First-principles data

With r2SCAN, we obtain for Ca4IrBi [C2/c] a current spin polarisation P of 29 %.